Simulation summary

HSE06-D3(BJ)//r²SCAN+rVV10 gives the reaction O-H* + Ta(NMe2)5 → O-Ta(NMe2)4* + HNMe2 (first ligand exchange) on hydroxylated monoclinic-phase ZrO2(-111) at 4.5 bridging OH per nm² (1.33 nm² cell) a slab LUMO energy relative to vacuum after the reaction step (any gaseous product removed) of -1.42 eV.
HSE06 on r²SCAN geometries predicts that an O atom (bonded to 3 In and 1 Zn; 3.80 Å from the defect) at an O vacancy (charge 0; the missing O was bonded to 1 In and 3 Zn; nearest metals Zn at 1.9 Å, In at 2.2 Å, Zn at 2.3 Å, Zn at 2.3 Å and In at 3.3 Å) in a-In-Zn-O (cation ratio In:Zn = 2:1) (remark: such values missed their lab check; a learned potential made the glass; includes a lasting rearrangement of the glass) has a ¹⁷O C_Q of -2.20 MHz.
r²SCAN+rVV10 gives CF2 on clean tetragonal SrTiO3(001) with an outermost TiO2 layer (coverage 0.83 per nm², intact) (remark: not checked against measurements; the real surface's reconstruction is left out; at best metastable, as a reacted form is lower in r2SCAN+rVV10) a binding energy to the surface (negative if bound) of -2.25 eV.
DFT-r2SCAN gives intergranular diffusion of molybdenum along the Σ3(111)[1-10] symmetrical tilt boundary of bcc tungsten (remark: this method missed its lab check) a segregation energy, E_seg, with respect to the most stable bulk site in W (negative for attraction) of -0.13 eV.
DFT-PBEsol predicts that the polar Pca2₁ phase of HfO2 with 12.5 cat.% Ce (clamped to the polar phase's (001) plane at +2% biaxial strain, in its own lowest orientation, one quasi-random Hf28Ce4O64 cell) (remark: not checked against measurements) has a relative energy with respect to the ferroelectric Pca2_1 film of -12.6 meV per formula unit.
r²SCAN+rVV10 predicts that the band of the bend of OH bonded to Hf and Si (one mode per cell) at the reacting site after the step O-HfCl3* + O → O-HfOCl2* + Cl (earlier: HfCl4 binds at O-H and loses Cl as HCl) on α-cristobalite SiO2(101) with 4.9 single silanols per nm² (1.6 nm² cell) (remark: not checked against measurements; the product may have lower forms) has an absolute IR intensity A per cell (E-field perpendicular to the surface) of 240 km/mol.
r²SCAN+rVV10 predicts that the reaction Ge-Ge + H2S → Ge-SH + H-Ge of one molecule with one Ge-Ge bond in GeSe with an amorphous structure (at one 2.5 Å bond picked for a low product and as typical, with the attacked Ge bonded to 3 Se and 1 Ge, and the leaving Ge to 4 Ge at angles of 82°, 107° and 112° to the bond) (remark: not checked against measurements; a learned potential made the glass) has a relative energy ΔE of the reactant complex (free gas + empty glass = 0) of 0.96 eV.
HSE06 on r²SCAN geometries predicts that an O atom (bonded to 2 Ga and 1 Zn; 3.33 Å from the defect) at an O vacancy (charge +2; the missing O was bonded to 3 Ga; nearest metals Ga at 2.3 Å, Ga at 2.3 Å, Ga at 2.9 Å, Zn at 3.0 Å and Ga at 3.0 Å) in amorphous mixed oxide of indium, gallium and zinc in the atomic proportions 1:4:1 (remark: such values missed their lab check; a learned potential made the glass; includes a lasting rearrangement of the glass) has a ¹⁷O C_Q of 6.86 MHz.
TASK predicts that O vacancy in the vicinity of the a-SiO2/a-ZrO2 interface (5.6 Å into the amorphous SiO2 from interface 2, at a site bonded to 2 Si) (remark: one site in one model; shallow levels aren't counted; includes a wider rearrangement of the stack) has a stable charge state at the VBM of amorphous ZrO2 of 2 e and a stable charge state at the CBM of amorphous ZrO2 of 0.00 e.
DFT-HSE06 gives O_i near the a-Al2O3/a-In3GaZn2O8 interface (3.4 Å into the amorphous In3GaZn2O8 from interface 2, bonded to 1 In + 1 O + 1 Zn at charge 0, bonded to 1 In + 2 Zn at charge -2) (remark: one site in one model; a metastable level; the glass itself may hold the carrier; this method missed its lab check; includes rebonding) a mass-weighted distortion ΔQ (0/-1) of 6.0 amu^½ Å.
DFT-r2SCAN predicts that Sb(Ga) in cubic GaSb (in its lowest form at each charge) (remark: not checked against measurements) has a relaxation volume for q = +1, E_F at the VBM of 22.6 Å^3, a trace of the relaxation volume tensor for q = +1, E_F at the CBM of 45.2 Å^3, a gradient of formation energy against tensile biaxial strain, (001) plane, charge +1, p-type limit (E_F at VBM) of -87 meV/% and a dE_f/dε (uniaxial stress ∥ [110], tensile ε > 0, q = +1, E_F = E_VBM) of -42 meV/%.
r²SCAN ΔSCF on r²SCAN+rVV10 geometries gives an F atom (bonded to 2 Hf of the surface; F-surface Hf 2.11 to 2.12 Å) of reacted hexafluorobutadiene (split into C4F4 (on Hf and O) and 2 × F (on Hf)) on clean (001)-oriented monoclinic HfO2 surface (coverage 0.95 per nm²) (remark: its lab check passed, but had no case like this; the surface is metastable, as it has a lower form; other products may be lower) a F 1s binding energy (referenced to the vacuum level of the adsorbate-free surface, calibrated to one measured line) of 690.73 eV.
r²SCAN-D4/SMD//B3LYP-D4 gives the aqueous reaction H2O + H16Ge10O (SMILES [OH][Ge]12[GeH2][GeH]3[GeH2][GeH]([GeH2][GeH]([GeH2]3)[GeH2]1)[GeH2]2) → H18Ge10O2 (SMILES [OH][Ge]1([OH])[GeH2][GeH]2[GeH2][GeH]([GeH3])[GeH2][GeH]([GeH2]2)[GeH2]1) (undissociated molecules at 1 mol/L in pure water, no explicit solvent) (remark: checked against only a few measurements) a reaction Gibbs energy Δ_rG at 25 °C of 25.7 kJ/mol.
r²SCAN on HSE06 geometries gives the (V(Y)–V(O)) defect complex in bixbyite Y2O3 (charge -2, spin 1/2, on the Y site with 6 O at a mean 2.28 Å, about C1 symmetry) a N↑ − N↓ summed over all O atoms of 0.29 electrons and a N↑ − N↓ summed over all Y atoms of 0.70 electrons.
HSE06 on r²SCAN geometries predicts that an O atom (bonded to 3 Ga at 1.84 to 1.97 Å) in a-Ga-Zn-O (cation ratio Ga:Zn = 5:1) (defect-free, quenched sample 3) (remark: such values missed their lab check; a learned potential made the glass) has a ¹⁷O C_Q of 5.87 MHz.
HSE06 on r²SCAN geometries gives an extra Ni atom in hydrogenated amorphous silicon carbonitride (SiCN:H) with 21% H (charge +1, Fermi level at mid-gap, mean over cells' lowest sites) (remark: not checked against measurements; the glass is a bond-switching model; the guest binds to a flaw of the glass in some cells; the glass settled further in some cells) a dissolution energy with respect to a free Ni atom of -2.52 eV.
r²SCAN+rVV10 gives the etch step (*Si)SiF3 + Br2(g) → *SiBr + SiBrF3(g) (Br2 breaking the last Si-Si back bond; once the site has reacted with 2 F2) on Si(100)-(2×1), with one F on each dimer atom (1.18 nm² cell) (remark: may include the relief of strain in an etched pit) an equilibrium length of the product's new Si-Br bond of 2.27 Å.
transition-state theory with Eckart tunneling on r²SCAN-D4//ωB97X-D3(BJ) gives gas-phase ligand exchange between B(CH3)3 and GeH4 to form BH(CH3)2 and GeH3CH3 (remark: not checked against measurements) a log10(k_∞/cm³ molecule⁻¹ s⁻¹) at 100 °C of -33.6, a log10(k_∞/cm³ molecule⁻¹ s⁻¹) at 200 °C of -29.4, a log10(k_∞/cm³ molecule⁻¹ s⁻¹) at 300 °C of -26.7 and a log10(k_∞/cm³ molecule⁻¹ s⁻¹) at 400 °C of -24.7.
DFT-r2SCAN predicts that the (O(i)–F(C)) defect complex in 4H-SiC in P63mc, #186 (4H polytype, charge 0, Cs symmetry) has an average O–Si bond length (2 bonds of the defect O, 96-site supercell, single k-point) of 1.637 Å, an average F–Si bond length (2 bonds of the defect F, 96-site supercell, single k-point) of 1.794 Å and a total magnetic moment (spin contribution) of 1 Bohr magnetons.
RPBE//r²SCAN+rVV10 predicts that the removal of one surface atom as Au(g) on Cl-covered Au(111) at a coverage of 4.6 Cl atoms/nm², starting from the clean surface (0.87 nm² cell) (remark: not checked against measurements; an upper bound) has a lowest removal energy found among the sites, with any ligands supplied by the surface of 2.26 eV.
BEEF-vdW on rev-vdW-DF2 geometries predicts that an ordered monolayer of the sulfonic acid C6H6O3S (R-SO3H → RSO3* + H*, R = phenyl, H* on a surface anion) on unmodified RuO2 (110) surface (5.1 molecules per nm², 2 per cell) (remark: not checked against measurements; r2SCAN+rVV10's magnetism here may be an artefact; not every molecule is bonded to the surface; without spin, though the layer may be magnetic) has a SAM formation energy per molecule vs the unfunctionalized surface and gas-phase precursor (negative if exothermic) of -1.46 eV.
rev-vdW-DF2//r²SCAN+rVV10 predicts that the reaction AsH3(g) → AsH2* + H* (dissociative adsorption; AsH2 goes to the Ga atom and H to the As atom) at two bonded surface atoms (bare Ga and bare As) on bare GaAs(111)A-(2×2) (1.66 nm² cell) (remark: not checked against measurements) has an energy of adsorption before reaction, with negative values for bound states of -0.31 eV and an overall reaction energy, from the separated reactants to the product of -0.29 eV.
r²SCAN+rVV10 gives the band of the rock of CH3 bonded to C (mixed with the wag of CH2 bonded to C and Zn; the 2nd highest in wavenumber of 5 such; one mode per cell) at the reacting site after the step ZnEt2 → ZnEt* + Et* on bare Mo(110) (1.1 nm² cell) (remark: such values missed their lab check in r2SCAN+rVV10; the product may have lower forms) an ω_harm of 1143 cm^-1 and a harmonic frequency ω of the deuterated analog (D for H) of 945 cm^-1.
r²SCAN+rVV10 predicts that a shorted capacitor of polar (Pca21) ZrO2 (111) between Ru(0001) electrodes (6 cation planes thick, hcp Ru strained to fit the film, abrupt single-domain model, polarization counted from cubic fluorite, with 1/2 F added for each outermost cation at its top interface, polarized toward the top interface, at the interface that the polarization points away from) (remark: not checked against measurements; the film became distorted at an interface) has an interfacial O–Ru contact density (O in the film, Ru in the electrode) of 10.9 per nm², a closest O(film)···Ru(electrode) contact of 1.97 Å, an average length of interfacial contacts between O atoms of the film and Ru atoms of the electrode of 2.17 Å, an interfacial Zr–Ru contact density (Zr in the film, Ru in the electrode) of 30.6 per nm², a closest Zr(film)···Ru(electrode) contact of 2.97 Å and an average length of interfacial contacts between Zr atoms of the film and Ru atoms of the electrode of 3.42 Å.